Simulation summary

MgZn₂O₃ [I4̄m2], +2% biaxial strain in (001), no Poisson relaxation by MS1 => E(ε) − E(0) 8.592 meV/atom, direction-averaged in-plane stress σ_ip (positive for tension) 5.521 GPa
FeCo₂Ga [Fm3̄m], +2.4% equibiaxial strain in (001) by LDA => net magnetic moment μ 1.27 μB/atom [lab value: unstrained FeCo2Ga (Fm-3m): saturation moment per atom 1.29 μB]
In₂WO₆ [P3̄1m] by HSE06 => formation energy from the elements -1.74 eV atom⁻¹
Li4RaSb2 [R-3m], -1% biaxial strain in the (0001) plane by PBEsol => V/N 24.4 Å³/atom